Computed values

Q: What does PET-OMAD-S (machine-learned potential) give for C7Ta4Ti2W [Cm]?
A: The shear modulus (Hill average) is 161.8 GPa, the Young's modulus (Hill average) is 409.0 GPa, the Poisson's ratio (Hill average) is 0.264, the longitudinal speed of sound in a polycrystal is 6.426 km/s, the transverse speed of sound in a polycrystal is 3.638 km/s and the elastic Debye temperature is 549.1 K.

Task: estimate the GGA-PBEsol result for ordered Mg0.5Cd0.5Te [P-4m2] ([001] axis strained uniaxially by +2.4%).
Answer: volume 34.0 Å³/atom

Task: estimate the WC result for AgLiS2Zn [I-4m2].
Answer: formation energy -0.47 eV/atom

Q: What does bond-order (force field) give for ordered CdSe0.5Te0.5 [P3m1] ((0001) in-plane biaxial strain of +1.6%, no out-of-plane cell relaxation)?
A: The lowest optical phonon at the zone centre (negative if imaginary) is 56.62 cm⁻¹.

Q: What does r²SCAN give for SSeTa [R3m] (remark: doubtful: it includes the strain energy of another functional's geometry)?
A: The formation energy is -1.07 eV/atom.

Task: estimate the DFT-LDA result for In2PAs [Cm] (+2% uniaxial strain along [100]).
Answer: energy relative to the unstrained cell 2.712 meV/atom and uniaxial stress, positive in tension 1.674 GPa

Q: What does rigid-ion Morse (force field) give for SnSi3O8 [C2] (-1.5% biaxial strain in the (001) plane)?
A: The energy relative to the unstrained cell is 0.721 meV/atom and the mean in-plane stress, positive in tension is -0.545 GPa.

Q: What does optB88-vdW give for rhombohedral perovskite AlLaO3 (-0.8% isotropic strain within the (0001) plane)?
A: The energy relative to the unstrained cell is 1.851 meV/atom and the mean in-plane stress, positive in tension is -3.499 GPa.

Q: What does r²SCAN give for an isolated sheet of MoSSe?
A: The lattice constant a is 3.250 Å, the mean distance to the nearest neighbour is 2.451 Å and the height between the outermost atoms is 3.206 Å.

Q: What does GGA-PBE give for tetragonal CaO3Ti perovskite ([110] axis strained uniaxially by -3%) (remark: doubtful)?
A: The mean electron effective mass is 0.79 m_e.

Q: What does GGA-PBEsol give for HfMoN4Sr2 [C2/m]?
A: The density is 8.014 g/cm³, the mean distance to the nearest neighbour is 2.261 Å, the lattice constant a is 11.76 Å, the lattice constant b is 3.220 Å, the lattice constant c is 5.605 Å and the β of the conventional cell is 99.17 °.

Task: estimate the PBE+D3(BJ) result for BiSb3Te6 [Pm].
Answer: lattice constant a 7.455 Å, lattice constant b 4.299 Å, lattice constant c 10.30 Å, density 6.945 g/cm³, mean distance to the nearest neighbour 3.030 Å and β of the conventional cell 104.0 °